DFT results

aqueous-phase reaction between H<sub>2</sub>O<sub>2</sub> and SiF<sub>3</sub>(SiH<sub>2</sub>OH) forming H<sub>2</sub>O and SiF<sub>3</sub>(OSiH<sub>2</sub>OH), undissociated molecules at 1 mol/L in pure water, no explicit solvent by LC-ωPBE-D3(BJ)/SMD//B3LYP-D4 (remark: checked against only a few measurements) → Gibbs energy of reaction at 25 °C -559.6 kJ/mol
surface reaction SiHCH<sub>3</sub>_ads → CH<sub>3</sub>_ads + SiH_ads on NiSi<sub>2</sub>(111), Si termination by RPBE//rev-vdW-DF2 → activation barrier from the adsorbed reactant 1.35 eV
atomic F coadsorbed with 3.9 preadsorbed CO per nm² on Ru(0001), 1.02 nm² cell by r2SCAN+rVV10//rev-vdW-DF2 (remark: the same calculation in rev-vdW-DF2 missed its lab check on clean surfaces) → adsorption energy (negative if bound) -4.27 eV, change in adsorption energy from the clean surface (positive if weaker) -0.05 eV
bare W(110) slab, surface W atom (bonded to H and 10 W, and to C of the adsorbate; level with the adsorbate-free surface's top heavy atom) beside intact adsorbed acetylacetone (enol), coverage 0.88 per nm² by RPBE ΔSCF on r2SCAN+rVV10 geometries (remark: its lab check passed, but had no case like this) → core-level W 4f7/2 binding energy (from the Fermi level, calibrated to one measured line) 31.29 eV, core-level W 4f7/2 binding-energy shift (relative to the substrate's own line) -0.11 eV